Crystal; Space group; Case; Method; Remark; Result
(100)-oriented K2SnBr4 surface; C2/m; 12.4 Å thick film; LDA; doubtful: it includes the strain energy of another functional's geometry; surface energy 0.22 J/m2
MgMn2O8; P-3m1; ultrathin sheet, thickness of 3 layers; rVV10; doubtful; hole mass (harmonic mean over directions) 2.169 m_e
As; P-3m1; ultrathin sheet, number of layers: 1; LDA+SOC; -; ionization energy 5.52 eV
Ca5Cu2In; Fmmm; neutral missing calcium atom (v_{Ca}) (9-fold site), 32 atoms per supercell, pure elements as reference; PBEsol; -; formation energy 1.77 eV
In4GaPSb4; Cm; -; PBEsol; -; lowest optical phonon at the zone centre (negative if imaginary) 35.73 cm⁻¹
Hg2ZnSTe2; Cm; Sb substituting for Te (site 2 of 4), 1 in 12; SevenNet-0 (machine-learned potential); -; substitution energy 0.43 eV
(11-20)-oriented YAlCO surface; P63mc; 5.1 Å thick film; r2SCAN+D3(BJ); -; surface energy 2.14 J/m2
Hf3RhAu2Al3; P-62m; -; r2SCAN; -; formation energy -0.79 eV/atom
BaCrO4; I41/amd; -; AM05; -; lowest optical phonon at the zone centre (negative if imaginary) 58.20 cm⁻¹
SrRuGe3; P63/mmc; neutral Ge interstitial, 30-atom cell; HSE06; doubtful: the average over energy may be far from the value at the Fermi level itself, and can even change the other way; density of states within about 0.4 eV of the Fermi level 0.121 states/eV per atom
Y2IrNi3As4; P-4m2; neutral Ir-on-Ni antisite (4-fold site), 30-atom cell; r2SCAN; -; density of states within about 0.4 eV of the Fermi level 0.402 states/eV per atom
ScIn3Ga4N8; Pm; substitutional carbon on the nitrogen site (C_{N}) (site 8 of 8), 1 out of 16; r2SCAN; -; substitution energy 3.17 eV